When a Sr dopant on a Si site (Sr_{Si}) in 4H-SiC (4H structure, k site of the Si sublattice, defect charge -2) is calculated with HSE06 (partly with r2SCAN force constants) + T-matrix (remark: not checked against measurements; the defect's scattering is probably a little low; a charged defect's resonance can depend on the cell's size; from a small supercell, whose images affect the defect strongly), the lowest-lying phonon scattering resonance frequency, phase-shift derived, sharp or broad is 3.2 THz. We ran r2SCAN + T-matrix on a C dopant on a Ga site (C_{Ga}) in ZB GaAs (zero net charge, N↑ − N↓ = 1) (remark: not checked against measurements; leaves out scattering by the defect's spin or reorientation; the change in the bonds probably reaches beyond the atoms calculated) and found that its lowest-lying phonon scattering resonance frequency, phase-shift derived, sharp or broad is 3.5 THz. When Co in an interstitial position (Co_{i}) in Si-I (q = +1, spin state 2S = 2) is calculated with r2SCAN + T-matrix (remark: not checked against measurements; leaves out scattering by the defect's spin or reorientation), the lowest-lying phonon scattering resonance frequency, phase-shift derived, sharp or broad is 4.1 THz.